First-principles data

| crystal | space group | case | method | remark | result |
|---|---|---|---|---|---|
| Hf1 Pt1 Se4 | C2/m, No. 12 | (100)-plane biaxial strain: -1.5% | r2SCAN+D3(BJ) | doubtful: the gap is so narrow that the bands may be crossed or inverted | calculated E_g (direct) 0.575 eV |
| Al1 In3 N4 | P4̄3m, No. 215 | - | PBEsol | doubtful: it includes the strain energy of another functional's geometry | formation energy -0.3 eV/atom |
| Ge1 O6 Si2 | C222, No. 21 | under uniaxial strain of +2% in the [100] direction | PET-OMat-S (machine-learned potential) | - | strain energy per atom 2.238 meV/atom; axial stress under uniaxial loading (tensile positive) 2.420 GPa |
| Mg2 O3 Zn1 | P3̄m1, No. 164 | +3% (0001) biaxial strain, out-of-plane dimension fixed | HSE03 | - | calculated energy band gap 4.2 eV |
| Ge1 Li8 O6 | P6₃cm, No. 185 | +4.5% strain along [11̄00], no Poisson relaxation | rigid-ion Morse (force field) | - | strain energy per atom 8.399 meV/atom; axial stress under uniaxial loading (tensile positive) 5.912 GPa |
| Ge1 Sn1 Te2 | Fd3̄m, No. 227 | - | HSE06@PBE | - | calculated energy band gap 0.5 eV |
| Hf3Zr2C2N3 | Cm | - | PBE | - | shortest bond length from Zr to its first coordination sphere 2.286 Å; maximum first-shell bond length around zirconium 2.353 Å |
| As1 P1 Pb1 Zn1 | P3m1, No. 156 | - | PBEsol | - | formation energy 0.1 eV/atom |